ωB97X-D3(BJ) run on the reactant complex of the gas-phase ligand exchange SiH(N(CH3)2)3 + Zn(C2H5)2 → SiH(CH2CH3)(N(CH3)2)2 + Zn(N(CH3)2)(C2H5), singlet finished: r(Zn–N) for the bond made in the reaction = 2.44 Å, Zn-N Mayer bond order (bond formed by the reaction) = 0.12